Simulation summary

With TPSS, we obtain for Ga2AlInAs3Sb [#25] an electronic DOS in a window of about ±0.4 eV centered on the Fermi energy of 0.025 states/eV per atom.